Simulation summary

[r²SCAN] InGaZnO4 (space group R3m) with 6.25% Ta substitution on the In sublattice (7.7×10²⁰ cm⁻³), non-SOC calculation, crystal with distinct Ga and Zn layers, ordered array of charge-neutral dopants, undoped lattice constants from r2SCAN (remark: not checked against measurements): free-electron density normalized to the dopant density (n/N_dop) = 2
[TASK on r²SCAN geometries] rhombohedral InGaZnO4 (R3m) with Hf substituting for 11.1% of the In (1.4×10²¹ dopants per cm³), crystalline, separate Ga and Zn layers, periodic dopants (q = 0, site sym. m), undoped r2SCAN cell, w/o SOC (remark: not checked against measurements; another form is close in energy, and other methods may prefer it): free-electron density normalized to the dopant density (n/N_dop) = 1
[r²SCAN] Bi-doped SiGe (F-43m, 8.7×10²⁰ cm⁻³, 3.7% of Ge sites substituted), ordered alloy, periodically repeated neutral dopants, lattice constants fixed at the undoped r2SCAN values, no SOC (remark: not checked against measurements): free-electron density normalized to the dopant density (n/N_dop) = 1
[LAK on r²SCAN geometries] In2O3 (Ia-3) with Zr on 6.25% of the In sites (1.9×10²¹ cm⁻³), periodic array of neutral dopants, site beside 6 O, at the undoped r2SCAN lattice, site symmetry 2, no spin-orbit coupling (remark: not checked against measurements; another form is close in energy, and other methods may prefer it): free-electron density normalized to the dopant density (n/N_dop) = 1
[r²SCAN] As-doped Si (Fd-3m, 3.12 at.% substitutional As, 1.5×10²¹ cm⁻³), regularly spaced neutral dopants, constrained to the pristine r2SCAN cell, no SO coupling (remark: not checked against measurements): free-electron density normalized to the dopant density (n/N_dop) = 1
[LAK on r²SCAN geometries] cubic SiC (3C, F-43m) with 3.7% of the carbon atoms replaced by nitrogen (1.8×10²¹ cm⁻³), regularly spaced neutral dopants, constrained to the pristine r2SCAN cell, no SO coupling (remark: not checked against measurements): free-electron density normalized to the dopant density (n/N_dop) = 1
[r²SCAN] Ia-3 phase of In2O3 with tin incorporated at 1.56% of its indium sites (4.8×10²⁰ dopants per cm³), charge-neutral periodic doping, site bonded to 6 oxygen atoms, cell fixed to the undoped r2SCAN lattice, dopant site symmetry -3, no spin-orbit interaction (remark: not checked against measurements; another form is close in energy, and other methods may prefer it): free-electron density normalized to the dopant density (n/N_dop) = 1
[LAK on r²SCAN+rVV10 geometries] 2H-stacked MoSe2 (P63/mmc) in which chlorine substitutes for 2.08% of the selenium atoms (impurity density 6.7×10²⁰ cm⁻³), non-SOC calculation, bulk layered phase, ordered array of charge-neutral dopants, undoped lattice constants from r2SCAN+rVV10 (remark: not checked against measurements; one dopant per cell can't show mixed charge states): free-electron density normalized to the dopant density (n/N_dop) = 1
[LAK on r²SCAN geometries] Ia-3 phase of In2O3 with titanium incorporated at 3.12% of its indium sites (9.5×10²⁰ dopants per cm³), charge-neutral periodic doping, site bonded to 6 oxygen atoms, cell fixed to the undoped r2SCAN lattice, dopant site symmetry 2, no spin-orbit interaction (remark: not checked against measurements; another form is close in energy, and other methods may prefer it): free-electron density normalized to the dopant density (n/N_dop) = 1
[LAK on r²SCAN geometries] rhombohedral InGaZnO4 (R3m) with H substituting for 6.25% of the O (3.1×10²¹ dopants per cm³), crystal with Ga and Zn in separate layers, periodic array of neutral dopants, site beside 1 Ga and 3 Zn, at the undoped r2SCAN lattice, no spin-orbit coupling (remark: not checked against measurements): free-electron density normalized to the dopant density (n/N_dop) = 1
[LAK on r²SCAN geometries] S-doped GaAs (F-43m, 6.9×10²⁰ cm⁻³, 3.12% of As sites substituted), regularly spaced neutral dopants, constrained to the pristine r2SCAN cell, no SO coupling (remark: not checked against measurements): free-electron density normalized to the dopant density (n/N_dop) = 1
[r²SCAN] monoclinic β-Ga2O3 (C2/m) with 4.17% of the Ga atoms replaced by Nb (1.6×10²¹ cm⁻³), periodic supercell, dopant charge state q = 0, site next to 6 O, undoped r2SCAN cell parameters, site point group m, SOC not included (remark: not checked against measurements; one dopant per cell can't show mixed charge states; dopant states pin the Fermi level, so the carrier count is an estimate): free-electron density normalized to the dopant density (n/N_dop) = 0.35
[LAK on r²SCAN geometries] InGaZnO4 (space group R3m) with 6.25% Si substitution on the Zn sublattice (7.7×10²⁰ cm⁻³), crystalline, separate Ga and Zn layers, periodic dopants (q = 0, site sym. m), undoped r2SCAN cell, w/o SOC (remark: not checked against measurements): free-electron density normalized to the dopant density (n/N_dop) = 2
[r²SCAN] Ge-doped GaAs (F-43m, 6.9×10²⁰ cm⁻³, 3.12% of Ga sites substituted), regularly spaced neutral dopants, constrained to the pristine r2SCAN cell, no SO coupling (remark: not checked against measurements; one dopant per cell can't show mixed charge states): free-electron density normalized to the dopant density (n/N_dop) = 1
[HSE06 on r²SCAN geometries] InP (F-43m) with Si on 3.12% of the In sites (6.1×10²⁰ cm⁻³), periodic array of neutral dopants, at the undoped r2SCAN+rVV10 lattice, no spin-orbit coupling (remark: not checked against measurements): free-electron density normalized to the dopant density (n/N_dop) = 1, computed band gap of the pristine host = 1.393 eV
[HSE06 on r²SCAN geometries] InAs (F-43m) with Te on 3.12% of the As sites (5.6×10²⁰ cm⁻³), periodic array of neutral dopants, at the undoped r2SCAN+rVV10 lattice, no spin-orbit coupling (remark: not checked against measurements): free-electron density normalized to the dopant density (n/N_dop) = 1, computed band gap of the pristine host = 0.381 eV